Calculated properties

1. NaTl2IrF6 (space group Fm-3m): r²SCAN with spin-orbit coupling split-off energy of the valence edge in r2SCAN 0.734 eV, spin splitting at the valence edge in r2SCAN 0.000 meV, Rashba coefficient of the valence edge in r2SCAN 0.00 eV Å, spin splitting at the conduction edge in r2SCAN 0.000 meV, Rashba coefficient of the conduction edge in r2SCAN 0.00 eV Å